Simulation summary

With RPBE//r2SCAN+rVV10, we obtain for the reaction Cl* + H* → HCl(g) (recombinative desorption) at two neighbouring rebonded atoms at a step's foot (Si-Cl and Ge-H) on otherwise bare Si(001)-2×1 surface with rebonded SB-type steps (surface supercell of 4.73 nm²) (remark: not checked against measurements; a structure isn't fully relaxed; the steps were kept buckled, though a level form with spins is lower in some methods) a reaction energy with products at infinite separation of 1.94 eV. With transition-state theory on r2SCAN+rVV10, we obtain for the reaction Hf(NMe2)4 → HfC8H24N4(H)* (in which the surface's O-H bond parts, with what it took from the surface in brackets; Hf(NMe2)4 = tetrakis(dimethylamido)hafnium) at a full inhibitor layer of butylphosphonic acid (bound by BuPO3H2 + OH* → PC4H10O3* + H2O; 3.3 per nm²) on non-crystalline HfO₂ with 6.7 surface OH groups per square nanometer (1.19 nm² supercell, gas pressure 10 Pa) (remark: not checked against measurements; an unconfirmed saddle; one patch of a glass that a learned potential made; with estimated vibrations) a log10 of the pre-exponential factor for the reaction from the adsorbed state in s⁻¹ at 250 °C of 9.9 and a log k (base 10, k in s⁻¹) for the surface reaction from the adsorbed state at 250 °C of -1.6. Calculations on diffusion of Al-site Mo via Al vacancies in aluminium (space group No. 225) (path: the lowest for long-range travel) with RPBE (remark: the same calculation in PBEsol missed its lab check) yield a minimum eigenvalue of ΔPij = Pij(saddle) − ⟨Pij(ground state)⟩, averaged over orientations, P being the elastic dipole tensor (positive for expansion) of -3.3 eV, a middle principal value of the elastic dipole difference between the transition state and the orientational average of the ground state, positive for expansion of 1.3 eV and a largest principal value of the saddle-point elastic dipole tensor relative to the orientationally averaged ground-state dipole tensor (positive for lattice expansion) of 6.9 eV. Calculations on an unsaturated bond on a Si atom bonded to three other Si atoms, close to the interface of Si₂N₂O on Si(001) (1.0 Å into the Si from interface 2, total charge +1, reaction: Si-H + H in a bond of the channel → bare Si + H2) with DFT-HSE06 (remark: one path at one site in one model; the H2 is bound to the site; the reactants have a lower arrangement; this method missed its lab check) yield an energy of the initial state with respect to a lone neutral dangling bond, a free H₂ molecule and a hole at the Si VBM of -0.30 eV. With DFT-r2SCAN, we obtain for F_O in amorphous In-Ga-Zn-O (In:Ga:Zn = 1:1:2) (charge -1, as a fluoride ion, with two electrons trapped near it, with F bonded to Zn at 1.95 Å, Zn at 2.00 Å) (remark: a learned potential made the glass; in a larger cell the conduction band may take its electrons) a highest local vibrational mode frequency of the defect (harmonic, frozen host) of 355 cm⁻¹ and a Bader charge q_Bader of that F of -0.80 e. Calculations on the reaction CO* → C* + O* on Si-terminated MnP-type RhSi(011) (axes b < a < c) with rev-vdW-DF2 (remark: this method missed its lab check; a much lower path may exist) yield an activation energy from the adsorbed reactant of 2.48 eV and an energy of the activated complex relative to the reactant in the gas phase of 1.20 eV. Calculations on gaseous TaEtCl3⁻ (triplet, anion of: trichloro(ethyl)tantalum) with ωB97X-D3(BJ) (remark: a ground state's spin is unsure) yield a ZPVE of 1.802 eV. Calculations on interstitial N (Nᵢ) in β-trisilicon tetranitride (charge -2, spin 1/2, about C1 symmetry, nucleus: Si with 5 N at 1.75 to 1.89 Å, 1.83 Å from the atom with the most spin) with DFT-HSE06 (remark: this charge is never the stable one; the isotropic part lacks core polarization) yield an isotropic HFCC of ²⁹Si of 11.7 MHz and an axial component b of the ²⁹Si hyperfine tensor (A∥ = a + 2b) of -2.65 MHz. Calculations on an In atom (with a share of the trapped electrons; neighbours O at 2.14, 2.17, 2.19 and 2.54 Å; nearest metal Ga at 2.62 Å; 1.91 Å from the defect) at an O vacancy (charge 0; the missing O was bonded to 2 In and 1 Ga; nearest metals Ga at 1.9 Å, In at 1.9 Å, In at 2.4 Å, Zn at 3.3 Å and Zn at 3.4 Å) in amorphous InGaZnO4 of low density (4.75 g/cm³) with DFT-r2SCAN (remark: not checked against measurements; a learned potential made the glass; the structure isn't a minimum in HSE06; with the core hole its sign may differ) yield an In 1s binding energy shift in the initial-state approximation, relative to the In mean in the pristine film of 0.62 eV and an initial-state In 1s core-level binding energy shift relative to the same atom in the defect-free structure of 0.27 eV. With r2SCAN-D4//ωB97X-D3(BJ), we obtain for the vapor-phase elimination of atomic Br from SeBr₄ to give SeBr₃ (remark: not checked against measurements) a bond dissociation energy at 0 K of 1.28 eV. With rev-vdW-DF2, we obtain for the reaction SiH3Br* → SiH2Br* + H* on W(110) (remark: it probably has a faster way to split) a r(Si···H) of the scissile bond in the transition structure of 1.90 angstrom, an imaginary frequency of the transition state (magnitude, rigid slab) of 306 cm⁻¹, a net QTAIM charge on the adsorbate in the transition state of -0.73 e and a ZPE(TS) − ZPE(reactant state) of -0.03 eV. With RPBE//r2SCAN+rVV10, we obtain for the reaction Mg* + 2 F* + 2 SiH4(g) → Mg vacancy + MgH2(g) + 2 SiH3F(g) at a top Mg atom (originally bonded to 5 F) on (110) MgF₂ surface (cell area 1.58 nm²) (remark: r2SCAN+rVV10 missed its lab check on which materials etch) an overall reaction energy per removed atom of 5.67 eV.